Computed values

| compound | space group | case | functional | remark | result |
|---|---|---|---|---|---|
| half-Heusler NiTiGe | - | uniaxial strain ∥ [111]: +1.6% | r²SCAN | - | atomic volume 15 Å³ per atom |
| tetragonal SnPb4Se3Te2 | I4mm | - | HSE06 | - | E_f -0.5 eV per atom |
| monoclinic GeSiO3 | P2/c | - | LDA | doubtful: it includes the strain energy of another functional's geometry | E_f -2.4 eV per atom |
| trigonal Ni3Co4Ag | P3m1 | (0001) in-plane biaxial strain of -1.5% | r²SCAN | - | magnetic moment 1.1 μB/atom |
| trigonal TiCrMo2N4 | P-3m1 | - | MACE-MPA-0 (machine-learned potential) | - | elastic tensor component C44 156.2 GPa; ν_VRH 0.306; speed of sound (longitudinal, polycrystalline) 9.053 km/s; aggregate shear-wave velocity VS 4.782 km/s; Debye characteristic temperature from elastic data 748.1 K |
| monoclinic VTiCoO4 | Cm | - | MACE-MPA-0 (machine-learned potential) | - | min. optical phonon freq. at Γ (imag. as negative) 39.95 cm-1 |
| trigonal CuNi2Co7 | P3m1 | under an applied pressure of 12 GPa | PBEsol+DMFT | - | calculated band-gap energy 0.0 eV |
| C4H9NO4Se | Pc | at 3 GPa | HSE06+D3(BJ) | - | calculated band-gap energy 5.0 eV |